YNi2Si2 (yttrium nickel silicide) (I4/mmm) (lattice fixed to that of YPd2Si2) was studied in GGA-PBEsol, where its ρλ along the c-axis equals 10.57 10⁻¹⁶ Ω m². Within GGA-PBEsol, intermetallic NiCu2 (I4/mmm) is found to have a ρλ along the c-axis of 8.410 10⁻¹⁶ Ω m². HfNb2CN2 (P-3m1) was studied in GGA-PBE, where its ρλ along the c-axis equals 9.073 10⁻¹⁶ Ω m². Within GGA-PBE, intermetallic Ni3AuSn2 (P-3m1) is found to have a ρλ along the c-axis of 13.74 10⁻¹⁶ Ω m². CaSi2 (calcium silicide) (I4/mmm) was studied in GGA-PBEsol, where its ρλ along the c-axis equals 21.50 10⁻¹⁶ Ω m² and its total energy with respect to the R-3m structure (form 1) equals 165.8 meV/atom. intermetallic Pd3In2 (R-3m) was studied in GGA-PBE, where its ρλ along the c-axis equals 10.12 10⁻¹⁶ Ω m². Within GGA-PBEsol, TiMo2CN2 (P-3m1) (lattice fixed to that of TiNb2CN2) is found to have a ρλ along the c-axis of 14.79 10⁻¹⁶ Ω m². Within revPBE, LiAs (lithium arsenide) (P4/mmm) is found to have a ρλ along the c-axis of 23.49 10⁻¹⁶ Ω m². Within GGA-PBEsol, intermetallic Ag2CuAl2 (R3m) is found to have a ρλ along the c-axis of 10.45 10⁻¹⁶ Ω m². intermetallic TiIn2 (I4/mmm) was studied in GGA-PBEsol, where its ρλ along the c-axis equals 28.43 10⁻¹⁶ Ω m². Within GGA-PBEsol, AlB2-type HfB2 is found to have a ρλ along the c-axis of 22.94 10⁻¹⁶ Ω m². anti-CdI2-type Ta2C (under 20 GPa) was studied in GGA-PBE, where its ρλ along the c-axis equals 19.47 10⁻¹⁶ Ω m². Within GGA-PBE, Ti2NbCN2 (P3m1) is found to have a ρλ along the c-axis of 8.955 10⁻¹⁶ Ω m². Within GGA-PBE, intermetallic Pt2In3 (P-3m1) is found to have a ρλ along the c-axis of 27.28 10⁻¹⁶ Ω m². TiZrN2 (titanium zirconium nitride) (P-6m2) was studied in GGA-PBEsol, where its ρλ along the c-axis equals 8.091 10⁻¹⁶ Ω m². Within GGA-PBE, ThCr2Si2-type LaCo2Si2 is found to have a ρλ along the c-axis of 9.224 10⁻¹⁶ Ω m². intermetallic Ni2Ga3 (P-3m1) was studied in GGA-PBEsol, where its ρλ along the c-axis equals 17.64 10⁻¹⁶ Ω m². rhombohedral Sb (R-3m) was studied in GGA-PBE (remark: doubtful: the k-mesh, or the interpolation on it, may be too coarse), where its ρλ along the c-axis equals 96.35 10⁻¹⁶ Ω m². Within GGA-PBEsol, Hf2ZrC2N (P-3m1) is found to have a ρλ along the c-axis of 25.09 10⁻¹⁶ Ω m². Within GGA-PBEsol, Nb2ZrCN2 (I4/mmm) (lattice fixed to that of Hf2ZrCN2) is found to have a ρλ along the c-axis of 23.69 10⁻¹⁶ Ω m². TaWS2Se2 (P3m1) was studied in PBE+D3(BJ), where its ρλ along the c-axis equals 220.3 10⁻¹⁶ Ω m². Within GGA-PBEsol, CdRhGe3 (cadmium rhodium germanide) (I4mm) is found to have a ρλ along the c-axis of 29.46 10⁻¹⁶ Ω m². Within GGA-PBEsol, WNb2CN2 (P-6m2) is found to have a ρλ along the c-axis of 141.6 10⁻¹⁶ Ω m². Within GGA-PBEsol, intermetallic LiHg2 (P6/mmm) is found to have a ρλ along the c-axis of 10.11 10⁻¹⁶ Ω m². Within GGA-PBEsol, Ta2Co (I4/mcm) is found to have a ρλ along the c-axis of 12.35 10⁻¹⁶ Ω m². Within GGA-PBEsol, PtNiSi3 (platinum nickel silicide) (P3m1) is found to have a ρλ along the c-axis of 9.805 10⁻¹⁶ Ω m². Within GGA-PBE, intermetallic Ru4Rh (I4/mmm) is found to have a ρλ along the c-axis of 6.290 10⁻¹⁶ Ω m². Within GGA-PBE, PtCu2Ga2 (R3m) is found to have a ρλ along the c-axis of 18.19 10⁻¹⁶ Ω m². Within GGA-PBEsol, WNbSi4 (tungsten niobium silicide) (P4/mmm) is found to have a ρλ along the c-axis of 55.02 10⁻¹⁶ Ω m². Within GGA-PBE, HfZrTiN3 (hafnium zirconium titanium nitride) (P3m1) is found to have a ρλ along the c-axis of 9.105 10⁻¹⁶ Ω m². Ta2Si (tantalum silicide) (I4/mcm) was studied in GGA-PBEsol, where its ρλ along the c-axis equals 16.12 10⁻¹⁶ Ω m². 1T-TiTe2 (P-3m1) (under 4 GPa) was studied in PBE+D3(BJ) (remark: doubtful), where its ρλ along the c-axis equals 39.90 10⁻¹⁶ Ω m².